DFT results

## tin dioxide (SnO₂) (I4̄2d)
r2SCAN results
calculated minimum direct band gap: 2.938 eV
measured: SnO2 (P42/mnm): band gap 3.5 eV (n-type electrode)

## Na₃AgAu₂F₆ (C2/m)
PBEsol results
volumetric mass density: 6.354 g/cm³
avg. NN distance rNN: 2.073 Å
length of lattice vector a: 5.638 Å
lattice constant b: 9.733 Å
c-axis lattice parameter: 6.787 Å
cell angle beta (conventional cell): 106.1 °

## Al2SbBi (I-42d), on the lattice of Ga2SbBi
HSE06 results
calculated minimum direct band gap: 1.259 eV

## NaSrAs (F-43m)
PBEsol results
remark: doubtful
hole effective mass (harmonic mean over directions): 1.114 m0

## ordered KGa₀.₅In₀.₅O₂ (P2/m)
evGW0@r2SCAN results
calculated minimum direct band gap: 4.773 eV

## MnRhPtAu (Pmmm)
LDA (VWN) results
magnetization M: 0.00 μB/atom

## Ba₂SrAs₂ (P3̄m1)
vdW-DF2 results
wavenumber of the lowest-lying optical phonon at the Brillouin zone centre (negative if imaginary): 65.02 cm-1

## ordered La₂Se₁.₅S₀.₅Po (Cm)
PBEsol results
avg. distance from S to its 4 NNs: 2.867 Å
avg. distance from Se to its 4 NNs: 2.921 Å

## BaZnGa2Al (I-4m2)
HSE06 results
bulk modulus B: 53 GPa

## TeO3 (Pnna)
HSE06+BSE results
lowest direct exciton binding energy: 0.564 eV
refractive index at λ = 589 nm from the Bethe–Salpeter equation: 2.051

## CaPdAg₄ (F4̄3m), biaxially strained by -1% in the (111) plane
r2SCAN results
D(E) averaged from about 0.2 eV below to about 0.2 eV above EF: 0.259 states/eV per atom
energy difference ΔE with respect to the unstrained lattice: 1.764 meV per atom
average of the two in-plane principal stresses (tension taken as positive): -1.514 GPa

## ReIr₅ (Cmmm), biaxially strained by -1.5% in the (001) plane
r2SCAN results
length of lattice vector a: 3.792 Å
lattice constant b: 11.34 Å
c-axis lattice parameter: 3.906 Å
volumetric mass density: 22.68 g/cm³
avg. NN distance rNN: 2.648 Å
shortest center-to-vertex distance in the Ir coordination polyhedron: 2.629 Å

## ScRh₂Ni (P4/mmm)
r2SCAN results
atomic volume: 14.0 Å³ per atom

## Cd₄Zn₂Se₃STe₂ (C2)
PBEsol results
hole effective mass (harmonic mean over directions): 0.147 m0
isotropic shear modulus μ (Hill approximation): 18.12 GPa
aggregate Young's modulus Y (VRH): 48.76 GPa
highest Γ-point phonon frequency of the simulation cell: 263.1 cm-1
mixing energy relative to Cd₂ZnS₂Te and Cd₂ZnSe₂Te in the Imm2 structure: 1.291 meV per atom
VRH Poisson's ratio: 0.346

## ordered In₀.₂₅Ga₀.₇₅Sb₀.₇₅As₀.₂₅ (Pmm2), under uniaxial strain of +1.5% in the [100] direction
SOGGA results
energy difference ΔE with respect to the unstrained lattice: 1.350 meV per atom
σ (uniaxial, tension positive): 1.000 GPa

## Ti₄CN₃ (Cmmm)
r2SCAN results
θD^el: 963.5 K

## Zr₂Ag₃ (P4/nmm)
vdW-DF-cx results
D(E) averaged from about 0.2 eV below to about 0.2 eV above EF: 0.641 states/eV per atom

## K₄InBr₅ (I4/m)
PET-MAD-S 1.6+D3(BJ) (machine-learned potential) results
bulk modulus B: 17 GPa

## Pt₂CoIn (P4/mmm)
PBEsol results
atomic volume: 15.0 Å³ per atom

## BaCaW2O8 (I-4m2)
HSE06 results
calculated bandgap energy: 6.13 eV

## Mg₂Y₂LuIn (P3̄m1), biaxially strained by +1.5% in the (0001) plane
OFR2 results
calculated bandgap energy: 0.00 eV

## AgPdZn₂ (P4/mmm)
r2SCAN results
atomic volume: 14.7 Å³ per atom

## ordered MgSnSe₁.₅Te₀.₅ (Cm)
r2SCAN results
remark: doubtful
static εr: 83.5

## HfZr₂S₅Se (P3m1)
HSE06+D3(BJ) results
atomic volume: 21.6 Å³ per atom

## antifluorite distrontium silicide
HSEsol results
calculated bandgap energy: 0.73 eV

## B₃P₂N (P3m1)
PBEsol results
C33: 525.9 GPa
C44: 152.3 GPa
VRH Poisson's ratio: 0.212
Vickers hardness (empirical model): 21.39 GPa
aggregate compressional wave velocity VP: 11.17 km s⁻¹
shear sound speed (polycrystalline): 6.753 km s⁻¹

## YInSiGeO₇ (P1)
SevenNet-0+D3(BJ) (machine-learned potential) results
bulk modulus B: 125 GPa

## SrH₂PbO₂Cl₂ (Cm)
PBEsol results
hole effective mass (harmonic mean over directions): 2.053 m0
isotropic shear modulus μ (Hill approximation): 11.44 GPa
aggregate Young's modulus Y (VRH): 30.68 GPa
highest Γ-point phonon frequency of the simulation cell: 3621 cm-1
VRH Poisson's ratio: 0.341
aggregate compressional wave velocity VP: 3.141 km s⁻¹

## CdLuNO (Pmma), keeping the MgLuNO lattice
r2SCAN results
wavenumber of the lowest-lying optical phonon at the Brillouin zone centre (negative if imaginary): 23.45 cm-1

## FeCo₄Zn₃ (P4/mmm)
MACE-MPA-0 (machine-learned potential) results
C44: 116.8 GPa
VRH Poisson's ratio: 0.314
aggregate compressional wave velocity VP: 5.519 km s⁻¹
shear sound speed (polycrystalline): 2.875 km s⁻¹
θD^el: 418.5 K

## BaMg2Ge2 (I4/mmm)
PBEsol results
basal-plane resistivity due to electron-phonon scattering at room temperature: 60.05 μΩ cm
300 K lattice-scattering resistivity along c: 50.01 μΩ cm
electron-phonon coupling parameter: 0.333
mean free path of electrons at room temperature: 7.805 nm

## SnPtGe (F4̄3m)
SOGGA results
formation energy: -0.41 eV atom⁻¹